DFT results

Task: estimate the RPBE on rescaled r2SCAN geometries result for the Mn-N pair (Mn on Cu's site and interstitial N) in Cu [Fm-3m] (108-site supercell, 3.09 Å apart, sharing 3 host neighbours, N beside 6 Cu) (remark: not checked against measurements).
Answer: binding energy (positive if they attract) -0.002 eV

Q: What does r2SCAN+rVV10 give for wurtzite-type AlN with calcium substituted on 16.7% and hafnium on 16.7% of the cation sites ((0001) film, ε_xx = ε_yy = -3%, single SQS cell (Al32Ca8Hf8N48), single ferroelectric domain) (remark: not checked against measurements)?
A: The piezoelectric constant e33 is 1.05 C/m², the piezoelectric constant e31 is -0.86 C/m², the piezoelectric constant e15 is -0.58 C/m² and the piezoelectric constant e31,f of a clamped film is -1.32 C/m².

Task: estimate the r2SCAN-D4//ωB97X-D3(BJ) result for the gas-phase dissociative electron attachment e⁻ + B(CH2SiMe3)Cl2 → B(CH2SiMe3)Cl⁻ + Cl (remark: not checked against measurements).
Answer: thermochemical threshold energy at 0 K 4.66 eV

Q: What does a collision-limit estimate on PBE0-D3(BJ) give for the gas-phase reaction W(C2Me2)(CO)5 → W(C2Me2)(CO)4 + CO (C2Me2: 2-butyne) (remark: not checked against measurements)?
A: The log10 of an upper bound on the high-pressure rate constant in s⁻¹ (200 °C) is 8.1, the log10 of an upper bound on the high-pressure rate constant in s⁻¹ (300 °C) is 9.6 and the log10 of an upper bound on the high-pressure rate constant in s⁻¹ (400 °C) is 10.7.

Q: What does r²SCAN give for an O atom (bonded to 3 Ga; 3.51 Å from the defect) at interstitial H (charge -1; as a hydroxyl; nearest metals Ga at 2.4 Å, Zn at 2.4 Å, Ga at 2.7 Å, Ga at 2.8 Å and Ga at 2.8 Å) in amorphous Ga-Zn mixed oxide with a molar Ga-to-Zn ratio of 1:1 (remark: such values missed their lab check; a learned potential made the glass; metals trap two of the electrons, and in HSE06 such forms are almost never as stable as charge +1; includes a lasting rearrangement of the glass)?
A: The quadrupole coupling C_Q of ¹⁷O is 6.01 MHz and the field-gradient asymmetry η is 0.52.

Task: estimate the r2SCAN-D4//ωB97X-D3(BJ) result for the gas-phase dissociation ScCl3(NCMe) → ScCl2(NCMe) + Cl (NCMe: acetonitrile) (remark: not checked against measurements).
Answer: bond dissociation energy at 0 K 4.83 eV

Q: What does HSE06 give for wurtzite-type AlN with magnesium substituted on 16.7% and vanadium on 8.33% of the cation sites (fully relaxed, single Al36Mg8V4N48 SQS, single domain) (remark: the same calculation in r2SCAN+rVV10 missed its lab check)?
A: The piezoelectric constant d33 is 7.3 pm/V, the piezoelectric constant d31 is -2.8 pm/V, the piezoelectric constant d15 is -2.3 pm/V and the piezoelectric constant d33,f of a clamped film (along c) is 5.24 pm/V.

Task: estimate the r²SCAN result for (100) cleavage through a layer of substitutional Bi on Si sites in Si (silicon) [Fd-3m] (1.69 Bi atoms/nm² (1 per 4 primitive surface cells), charge-neutral supercell, cleaved between atomic layers 1.36 Å apart, Bi on the relaxed cleavage surface) (remark: may be a surface state).
Answer: depth of the highest filled level below the vacuum level (of the face with Bi) 4.73 eV

Q: What does LC-ωPBE-D3(BJ)/SMD//B3LYP-D4 give for the aqueous cleavage of the Zn-O bond of Zn(OH)(H2O)2-OIn(OH)2(H2O) (a cluster model of an oxide of In, Ga, Zn or Sn, such as IGZO or ITO) by F⁻ (3 additional explicit water molecules, 1 M etchant, pathway in which the metal first binds the incoming group) (remark: this method missed its lab check; includes the metal's uptake of water; the metal may hold too few waters; forms with a further bridge, which can be much lower, were left out)?
A: The Gibbs energy of the reactant complex relative to the separated reactants (25 °C) is 13.8 kJ/mol, the Gibbs energy of the first transition state relative to the separated reactants (Zn-F forms, 25 °C) is 31.9 kJ/mol, the Gibbs energy of the intermediate relative to the separated reactants (with the bond whole and a new group other than water on the metal, 25 °C) is 3.2 kJ/mol, the Gibbs energy of the second transition state relative to the separated reactants (Zn-O breaks, 25 °C) is 39.0 kJ/mol and the Gibbs energy of the product complex relative to the separated reactants (25 °C) is 24.4 kJ/mol.

Q: What does TASK on r2SCAN+rVV10 geometries give for a shorted metal-ferroelectric-metal structure of Pca2_1 Hf0.5Zr0.5O2(111) with Ru(0001) as top and bottom electrodes (6 cation planes thick, ordered alloy, hcp Ru strained to fit the film, abrupt single-domain model, polarization counted from cubic fluorite, with Ta in place of all the outermost cations and 1/2 O added for each outermost cation at its top interface, polarized away from the top interface) (remark: the same calculation in HSE06 missed its lab check)?
A: The electron barrier (interface that the polarization points away from) is 1.47 eV, the electron barrier (interface that the polarization points toward) is 2.44 eV, the hole barrier (interface that the polarization points away from) is 3.86 eV and the hole barrier (interface that the polarization points toward) is 2.89 eV.

Q: What does HSE06 give for a freestanding 2H-phase WSe2 monolayer with one Se atom replaced by C under 4% in-plane biaxial tension (remark: not checked against measurements)?
A: The formation energy when neutral (from graphite and solid Se) is 3.45 eV.

Q: What does r2SCAN+rVV10 give for the reaction Zr* + 4 F* + 4 HCl(g) → Zr vacancy + ZrCl4(g) + 4 HF(g) at a top Zr atom (originally bonded to 6 F) on ZrF4 in the amorphous phase (surface area of 1.39 nm² per cell) (remark: this method missed its lab check on which materials etch; one site of one small amorphous model)?
A: The overall reaction energy per atom removed is 3.76 eV.

Task: estimate the RPBE//rev-vdW-DF2 result for Si2H6 adsorbed on Mo(110) already carrying 8.9 Cl adatoms per square nanometre (in-plane cell area 1.12 nm²) (remark: a rough estimate, and no saddle).
Answer: energy to press the molecule through the layer, relative to the gas 1.73 eV

Q: What does rev-vdW-DF2//r2SCAN+rVV10 give for the etch step *HfF5 + HCl(g) → *HfF5-Cl + H (on 1 F) (HCl splitting its H-Cl bond) on fluorinated monoclinic HfO2(-111), with 18.3 F per nm² (1.31 nm² cell) (remark: not checked against measurements; the surface is metastable, as it has a lower form)?
A: The adsorption energy before reaction (negative if bound) is -0.25 eV.

Q: What does LAK on r2SCAN geometries give for an O atom (bonded to 1 In, 1 Ga and 2 Zn; 3.28 Å from the defect) at an O vacancy (charge 0; the missing O was bonded to 2 Ga and 2 Zn; nearest metals Ga at 1.4 Å, Zn at 1.6 Å, Zn at 2.3 Å, Ga at 2.4 Å and Zn at 3.5 Å) in non-crystalline InGaZnO4 (remark: such values missed their lab check; a learned potential made the glass)?
A: The quadrupole coupling C_Q of ¹⁷O is 2.40 MHz.

Q: What does HSE06 give for beryllium diffusing interstitially in ordered Hf0.5Zr0.5O2 [Pc] (an ordered alloy, path: the lowest for long-range travel along one line, charge +2) (remark: not checked against measurements)?
A: The migration barrier is 0.93 eV.

Task: estimate the HSE06-D3(BJ)//r2SCAN+rVV10 with a ωB97M-V cluster correction result for the etch step (*Si)Si(OH)3 + H2O(g) + H2O(g) → *SiH + H2O(g) + Si(OH)4(g) (H2O breaking the last Si-Si back bond, with a second H2O as the proton's relay; once the site has reacted with 2 H2O) on H-terminated Si0.5Ge0.5(100)-(2×1) with one H per dimer atom (site: Si, initial bonds (Å): O 1.63, O 1.64, O 1.65, Si 2.36, bond broken: 2.36 Å, cell area: 1.22 nm²) (remark: r2SCAN+rVV10 missed its lab check on barriers; one random arrangement of the alloy).
Answer: activation barrier (from the adsorbed state) 1.03 eV and transition-state energy (relative to the separated reactants) 0.12 eV

Task: estimate the r2SCAN molecular dynamics result for one impact of a neutral 8 eV He atom on pristine W(100) (incident along the normal, on a line that passes 1.18 Å from W at the top and 1.79 Å from W at the top, slab at 0 K) (remark: not checked against measurements; one trajectory, not a mean).
Answer: number of the slab's bonds left broken 0.00

Q: What does r2SCAN+rVV10 give for one Ar atom on free-standing monolayer 1H-MoS2 with two neighbouring S vacancies in the upper face (remark: r2SCAN+rVV10 missed its lab check on the few such cases measured)?
A: The adsorption energy (in its physisorption well on the upper side, negative if bound) is -0.141 eV.

Q: What does rev-vdW-DF2 give for the reaction AlH3I* + ScI2* → AlH2I* + ScHI2* on Al/Sc-terminated Al3Sc(111) (remark: this method missed its lab check; a pose with a barely broken bond is lower; the barrier may be too low, as DFT didn't follow the whole path; a lower minimum lies just before the saddle; the top lies below the separated reactants or products)?
A: The activation barrier from the separately adsorbed reactants is -0.87 eV.

Task: estimate the binary-encounter-Bethe (BEB) theory on Hartree-Fock orbitals with an ωB97M-V threshold result for gaseous RuI(CO)2 (name: dicarbonyliodoruthenium) (remark: not checked against measurements; Hartree-Fock's electronic state may differ from DFT's).
Answer: total electron-impact ionization cross section at 70 eV 14.8 Å², total electron-impact ionization cross section at 100 eV 14.4 Å², total electron-impact ionization cross section at 200 eV 11.6 Å², total electron-impact ionization cross section at 500 eV 6.95 Å² and total electron-impact ionization cross section at 1000 eV 4.25 Å²

Q: What does r2SCAN with half a core hole give for an O atom (neighbours Zn at 1.99 Å (which has 5 O), In at 2.00 Å (5 O), In at 2.05 Å (5 O)) in amorphous indium gallium zinc oxide with an atomic ratio of In:Ga:Zn = 10:1:1 (quenched, defect-free, sample ID 2, 1 eV broadening applied, energy calibrant: measured ZnO peak) (remark: not checked against measurements; a learned potential made the glass)?
A: The peak cross-section of the O K-edge absorption (1st of 4 peaks) is 0.77 Mb, the peak cross-section of the O K-edge absorption (2nd of 4 peaks) is 0.75 Mb, the peak cross-section of the O K-edge absorption (3rd of 4 peaks) is 0.80 Mb and the peak cross-section of the O K-edge absorption (4th of 4 peaks) is 0.67 Mb.

Task: estimate the G0W0@r2SCAN + r2SCAN+rVV10 relaxation energies result for interstitial Ru in 3R-MoS2 [R3m] (remark: a lower state may be missing; less sure for a partly filled d or f shell; a charge may not be stable; not converged with the cell's size; not checked against measurements).
Answer: transition level above valence band (+2/+1) 0.28 eV and transition level above valence band (-1/-2) 1.25 eV

Q: What does optB88-vdW//r2SCAN+rVV10 give for H2 adsorbed on clean NiAl(110) surface (A = 0.92 nm² per cell) (remark: not checked against measurements)?
A: The molecular adsorption energy (negative if bound) is 0.17 eV.